DFT-PBE run on gamma-stannous fluoride, (001) facet, slab thickness = 10.2 Å finished: ionization energy = 5.19 eV
DFT-PBE run on ordered Hf0.5Zr0.5O2 (space group No. 59), (010) facet, slab thickness = 7.2 Å finished: ionization energy = 5.98 eV
SCAN run on CsCNS, (100) film, about 8 Å thick, with Te for the outermost S finished: ionization energy = 5.36 eV
DFT-r2SCAN run on B2NP (space group P3m1), (11-20) surface, 10.1 Å film finished: ionization energy = 4.63 eV
DFT (LDA) run on In5GaSe6 (space group No. 8), two-dimensional crystal, 1 monolayer (remark: doubtful) finished: ionization energy = 6.11 eV
DFT-PBEsol run on orthorhombic cadmium stannate, (010) facet, slab thickness = 5.0 Å finished: ionization energy = 5.71 eV
DFT-PBEsol run on In2GaAlP4 (space group No. 8), (010) facet, slab thickness = 8.0 Å finished: ionization energy = 5.42 eV
DFT-PBE run on Sc3Ga2N5 (space group C2/m), (001) surface, 19.7 Å film finished: ionization energy = 5.09 eV